Calculated properties

Q: What does PBEsol on r2SCAN+rVV10 geometries give for a shorted capacitor of polar (Pca21) Hf0.5Zr0.5O2 (001) between Mo(110) electrodes (8 cation planes thick, ordered alloy, bcc Mo strained to fit the film, abrupt single-domain model, polarization counted from cubic fluorite, with Al in place of the metal of the electrode's first plane at its top interface) (remark: not checked against measurements; an electrode reconstructed; such voltages were far off in lab checks, mostly with the wrong sign)?
A: The V_built-in (top-electrode minus bottom-electrode electron barrier, zero electric displacement) is -0.54 V.

Task: estimate the r2SCAN+rVV10 result for the short-circuited W(110)/Pca2_1-Hf0.5Zr0.5O2(001)/W(110) heterostructure (8 cation planes thick, ordered alloy, bcc W strained to fit the film, abrupt single-domain model, polarization counted from cubic fluorite, with Y in place of all the outermost cations and 1/2 O removed for each outermost cation at its top interface) (remark: not checked against measurements; such voltages were far off in lab checks, mostly with the wrong sign).
Answer: V_built-in (top-electrode minus bottom-electrode electron barrier, zero electric displacement) 0.12 V

Task: estimate the LDA on r2SCAN+rVV10 geometries result for a shorted capacitor of tetragonal (P4mm) PbZr0.5Ti0.5O3 (001) between Cr(001) electrodes (16 cation planes thick, ending in (Zr,Ti)O2 below and PbO above, ordered alloy, bcc Cr strained to fit the film, abrupt single-domain model) (remark: not checked against measurements; sensitive to spin; a band edge may be pinned at the Fermi level; carriers spilled into the film in r2SCAN+rVV10, so barriers and fields reflect a pinned band edge, not the interface; electrons in the film probably pin an interface's barrier; such voltages were far off in lab checks, mostly with the wrong sign).
Answer: V_built-in (top-electrode minus bottom-electrode electron barrier, zero electric displacement) 0.06 V

Task: estimate the r2SCAN+rVV10 result for a short-circuited stack of SrO-terminated SrRuO3(001) bottom electrode, tetragonal P4mm PbTiO3 (001) film and Pd(001) top electrode (17 cation planes thick, ending in TiO2, cubic perovskite SrRuO3 and fcc Pd strained to fit the film, abrupt single-domain model) (remark: not checked against measurements; sensitive to spin; a band edge is near the Fermi level in r2SCAN+rVV10, so carriers may spill into the film; carriers spilled into the film in r2SCAN+rVV10, so barriers and fields reflect a pinned band edge, not the interface; such voltages were far off in lab checks, mostly with the wrong sign).
Answer: V_built-in (top-electrode minus bottom-electrode electron barrier, zero electric displacement) -0.36 V